Simulation summary

Formula, Space group, Theory, Result
LaRuInH2, P63/mmc, r2SCAN, net magnetization 0.00 Bohr magnetons per atom
Sr2MgSi2, P4/mbm, r2SCAN, K0 43 GPa
Tl7ReP8O16F16, C2/m, r2SCAN+rVV10, K0 23 GPa
Mg9Sb2AsN3, Cmmm, evGW0, calculated band gap Eg 2.01 eV